DFT results

Task: estimate the DFT (LDA) result for Mo1 S4 Ti1 (Cm, no. 8).
Answer: DOS near E_F (about ±0.2 eV) 0.573 states/eV per atom

Q: What does DFT (PBEsol) give for an atomically thin sheet of Cd1 I2 (+1% biaxial strain in its plane)?
A: The VBM depth below vacuum is 6.36 eV.